r²SCAN+rVV10 gives YZnInSe3 (space group Cmcm) a splitting of the top two valence bands of 0.66 eV.

DFT (r2SCAN) gives Pd5ZrGe (space group P4/mmm) a formation enthalpy of -0.71 eV atom⁻¹.

DFT (r2SCAN) gives Sc4AgZn2Ga (space group R-3m) a stiffness coefficient c11 of 162 GPa, a stiffness coefficient c12 of 53.6 GPa, a stiffness coefficient c13 of 39.0 GPa, a stiffness coefficient c33 of 175 GPa, a stiffness coefficient c44 of 39.6 GPa and a stiffness coefficient c14 of -21.3 GPa.

DFT (r2SCAN) predicts that Zn2(HPO3)2·5H2O (space group P-1) has an energy above the convex hull of 10 meV/atom, a cohesive energy of 3.91 eV atom⁻¹ and a D_calc of 2.38 g/cm³.

DFT (r2SCAN) gives W5Mo4 (space group C2/m) a formation enthalpy of 0.00 eV atom⁻¹.

r²SCAN+rVV10 shifted to the HSE06 gap predicts that C16H18FNO2 (space group C2) has a refractive index (589 nm, 40° from c) of 1.66, a principal refractive index at 589 nm (44° from a) of 1.68 and an index of refraction along b at a wavelength of 589 nm of 1.76.

DFT (r2SCAN) gives ZnBa3Si3 (space group Imm2) a plasma frequency of 1.64 eV, an rms Fermi velocity ⟨v_F²⟩^(1/2) of 3.96 ×10⁵ m/s, a product of resistivity and mean free path of 84.6 ×10⁻¹⁶ Ω m², a min. plasma freq. of 0.33 eV, a maximum Drude plasma frequency of 2.45 eV and a product of resistivity and electron mean free path along the most favourable axis of 40.7 ×10⁻¹⁶ Ω m².

DFT (r2SCAN) gives Ag4Y3Sr (space group P4/mmm) a mean Bader atomic volume of strontium of 19.3 Å^3, a mean Bader atomic volume of yttrium of 17.9 Å^3 and a mean Bader atomic volume of silver of 31.7 Å^3.

DFT (r2SCAN) gives Fe2Se3S (space group Pm) an occupation n_3d per Fe atom of 6.9, a band center ε_3d − E_VBM of occupied Fe states of -1.45 eV, an occupation n_4p per Se atom of 4.2, a band center ε_4p − E_VBM of occupied Se states of -4.30 eV, an occupation n_3p per S atom of 4.4 and a band center ε_3p − E_VBM of occupied S states of -4.44 eV.

DFT (r2SCAN) predicts that BaNb(BO3)2 (space group R-3) has a density of states effective mass for electrons of 2.7 mₑ, a Nc at room temperature of 1.1e+20 cm^-3, an energy offset of the next same-spin conduction band of 0.11 eV, a hole mass of 5.2 mₑ, a density-of-states mass md* for holes of 7.6 mₑ and an effective density of states for holes at room temperature of 5.3e+20 cm^-3.

r²SCAN+rVV10 predicts that Ba4SbP2 (space group I-42d) has an occupation n_5p per Ba atom of 6.0, a barium 5p band centre (filled states only, Fermi level at zero) of -12.91 eV, an occupation n_5s per Sb atom of 1.8, an antimony 5s band centre (filled states only, Fermi level at zero) of -7.67 eV, an occupation n_5p per Sb atom of 4.8 and an antimony 5p band centre (filled states only, Fermi level at zero) of -0.82 eV.

r²SCAN+rVV10 gives KNpTe2 (space group R-3m) a magnetization of 0.32 T.

DFT (r2SCAN) gives Zr4AlN2S (space group P-6m2) a nearest-neighbour bond length d(Zr–N) of 2.27 Å, a nearest-neighbour bond length d(Zr–S) of 2.65 Å and a nearest-neighbour bond length d(Al–Zr) of 2.99 Å.

r²SCAN+rVV10 gives C8H20Cl4N2Pb (space group P21/c) an energy above the convex hull of 116 meV/atom, a cohesive energy of 3.97 eV atom⁻¹, a D_calc of 2.17 g/cm³ and an E_form (SOC) of -0.353 eV atom⁻¹.

DFT (r2SCAN) gives Bi2Pd3Ba (space group C2/m) a density of electronic states at εF of 0.49 per eV per atom.

DFT (r2SCAN) predicts that MnCoNi2 (space group P4/mmm) has a L* value of 81, a CIELAB a* of -6, a b* coordinate in CIELAB colour space of -2 and a CIELAB chroma of 6.

DFT (r2SCAN) predicts that Dy2SrS4 (space group Pnma) has a mean Bader atomic volume of strontium of 18.9 Å^3, a mean Bader atomic volume of dysprosium of 15.7 Å^3 and a mean Bader atomic volume of sulfur of 30.4 Å^3.

DFT (r2SCAN) predicts that AlNi4Si2 (space group P21/m) has a 400–700 nm absorption cross section per volume of a sphere in water in the small-particle limit of 20 μm²/μm³ and a 700–1350 nm absorption cross section per volume of a sphere in water in the small-particle limit of 5.8 μm²/μm³.

DFT (r2SCAN) gives AgAu6Al2 (space group Amm2) a spectral reflectance R(λ) at 450 nm of 65 %, a spectral reflectance R(λ) at 550 nm of 71 %, a spectral reflectance R(λ) at 633 nm of 74 % and a spectral reflectance R(λ) at 650 nm of 75 %.

DFT (r2SCAN) gives Ga4MnTi (space group P4/mmm) a titanium electric field gradient (Vzz) of -6.70 ×10²¹ V/m², a (Vxx − Vyy)/Vzz at the Ti site of 0.00, a Ti quadrupolar coupling magnitude of 40.0 MHz, a highest nuclear quadrupole resonance frequency of titanium of 8.57 MHz, a manganese electric field gradient (Vzz) of -6.09 ×10²¹ V/m² and a (Vxx − Vyy)/Vzz at the Mn site of 0.00.

DFT (r2SCAN) predicts that Mn2Rh3Ir3 (space group Pmmm) has a largest sphere-integrated spin magnetisation of 3.56 μB.

DFT (r2SCAN) predicts that NaLiP2O6 (space group C2/c) has a mean Bader atomic volume of sodium of 7.8 Å^3, a mean Bader atomic volume of lithium of 3.2 Å^3, a mean Bader atomic volume of phosphorus of 2.9 Å^3 and a mean Bader atomic volume of oxygen of 16.3 Å^3.

DFT (r2SCAN) predicts that Zn9YCa2 (space group R-3m) has a mean Bader atomic volume of calcium of 13.9 Å^3, a mean Bader atomic volume of yttrium of 17.4 Å^3 and a mean Bader atomic volume of zinc of 18.9 Å^3.

r²SCAN shifted to the HSE06 gap + spin-orbit coupling gives Au4AtCl3 (space group Cmm2) a refractive index na at 589 nm of 2.81, an index of refraction along b at a wavelength of 589 nm of 2.81 and a refractive index along the c axis at 589 nm of 2.61.